Ba4Ag3AuSb4 (barium silver gold antimonide) (space group C2) by r²SCAN => alloy formation enthalpy from the I41md parent compounds BaAgSb and BaAuSb 1.503 meV per atom